[HSE06] Pb4Ge3Si3 (space group Imm2): N(E) within ~0.2 eV of E_F = 0.101 states/eV per atom
[PBEsol] Ta₂Zr₃ (space group Fmmm), on the lattice of Ta2Nb3: N(E) within ~0.2 eV of E_F = 1.365 states/eV per atom
[MS-B86bl] ZrGa2Ge (space group P4/mmm): N(E) within ~0.2 eV of E_F = 0.444 states/eV per atom
[N12] Hf₂RuAl₃ (space group R3̄m): N(E) within ~0.2 eV of E_F = 0.834 states/eV per atom
[HSE06] Ta₂CrCo (space group Fm3̄m), on the lattice of Ta2CrRu: N(E) within ~0.2 eV of E_F = 0.445 states/eV per atom, spin polarization P close to the Fermi level = 54.04 %, maximum local spin moment = 1.788 μ_B
[HSE06] NbSi₂ (space group Cmcm), +2.4% biaxial strain in the (001) plane, other dimensions held: N(E) within ~0.2 eV of E_F = 0.319 states/eV per atom, strain-induced change in total energy = 18.86 meV/atom, half-trace of the in-plane stress tensor (compression negative) = 7.825 GPa
[optB88-vdW] Ti₂TaB₆ (space group P6/mmm): N(E) within ~0.2 eV of E_F = 0.226 states/eV per atom
[PBEsol] theta-TaN (space group P6̄m2), +0.75% biaxial strain in the (10-10) plane: N(E) within ~0.2 eV of E_F = 0.033 states/eV per atom, strain-induced change in total energy = 2.944 meV/atom, half-trace of the in-plane stress tensor (compression negative) = 5.913 GPa
[LDA+SOC] SrRhGeSi₂ (space group I4mm): N(E) within ~0.2 eV of E_F = 0.358 states/eV per atom
[r²SCAN] AgIr₇ (space group P4/mmm): N(E) within ~0.2 eV of E_F = 0.839 states/eV per atom
[rev-vdW-DF2] AuCuGa₄ (space group P4/mmm): N(E) within ~0.2 eV of E_F = 0.297 states/eV per atom
[LDA (VWN)] C49 HfSi2 (space group Cmcm): N(E) within ~0.2 eV of E_F = 0.258 states/eV per atom
[WC] Ta₂WMoN₄ (space group Pmm2): N(E) within ~0.2 eV of E_F = 0.392 states/eV per atom
[PBEsol] Li₂Ge (space group Cmcm): N(E) within ~0.2 eV of E_F = 0.219 states/eV per atom
[AM05] Ti2GeN (space group P63/mmc): N(E) within ~0.2 eV of E_F = 0.497 states/eV per atom
[r²SCAN+rVV10] In2Ga3AsBi4 (space group Imm2): N(E) within ~0.2 eV of E_F = 0.077 states/eV per atom
[PBEsol] RuNiAl₂ (space group Cmmm): N(E) within ~0.2 eV of E_F = 0.240 states/eV per atom, polycrystalline shear modulus in the Voigt-Reuss-Hill approximation = 115.7 GPa, modulus of elasticity (Hill average) = 290.0 GPa, Poisson's ratio (Voigt–Reuss–Hill average) = 0.254, aggregate compressional wave velocity V_P = 7.019 km s⁻¹, v_t (polycrystal) = 4.033 km s⁻¹
[r²SCAN+D3(BJ)] TiPt2Se3Te3 (space group P3m1), on the lattice of HfPt2Se3Te3: N(E) within ~0.2 eV of E_F = 0.249 states/eV per atom
[r²SCAN] BaZnGa₂Al (space group I4̄m2), +2% uniaxial strain along [001]: N(E) within ~0.2 eV of E_F = 0.309 states/eV per atom, strain-induced change in total energy = 1.691 meV/atom, axial stress under uniaxial loading (tensile positive) = 1.246 GPa
[r²SCAN] MgY2Zn (space group P4/mmm): N(E) within ~0.2 eV of E_F = 0.954 states/eV per atom, mean Fermi velocity ⟨v_F⟩ = 2.389 10⁵ m/s, direction-averaged ω_p = 2.983 eV, intraband plasma energy for polarisation parallel to the basal plane = 2.693 eV, c-axis Drude plasma frequency = 3.492 eV, direction-averaged ρλ = 16.52 10⁻¹⁶ Ω m²
[PBEsol] ZrPtPdZn (space group I4̄m2): N(E) within ~0.2 eV of E_F = 0.454 states/eV per atom, mean Fermi velocity ⟨v_F⟩ = 2.311 10⁵ m/s, polycrystalline shear modulus in the Voigt-Reuss-Hill approximation = 49.12 GPa, modulus of elasticity (Hill average) = 135.1 GPa, elastic constant C11 = 200.5 GPa, elastic constant C12 = 164.6 GPa
[PBEsol] PtCoO₂ delafossite, at 15 GPa: N(E) within ~0.2 eV of E_F = 0.154 states/eV per atom, mean Fermi velocity ⟨v_F⟩ = 6.823 10⁵ m/s
[GAM] Cu3Au-type VPt₃, +3% uniaxial strain along [001], other dimensions held: N(E) within ~0.2 eV of E_F = 1.283 states/eV per atom, mean Fermi velocity ⟨v_F⟩ = 2.139 10⁵ m/s, spin polarization P close to the Fermi level = 75.79 %, maximum local spin moment = 1.654 μ_B, strain-induced change in total energy = 10.85 meV/atom, axial stress under uniaxial loading (tensile positive) = 7.951 GPa; vs lab value: unstrained VPt3 (phase not stated): ordered moment = 1 μB (for V, 1.7 K, atomically ordered)
[HSE06] HfTiOS (space group P3̄m1): N(E) within ~0.2 eV of E_F = 0.471 states/eV per atom